DFT results

Measurements on unstrained SiC (6H, P63mc) find a refractive index of 2.72. We ran HSE06+BSE on 8H-silicon carbide (+3% uniaxial strain along [0001], other dimensions held) and found that its n_BSE(589 nm) is 2.750. We ran HSE06+BSE on MgBe2Te3 [Cc] and found that its n_BSE(589 nm) is 2.913.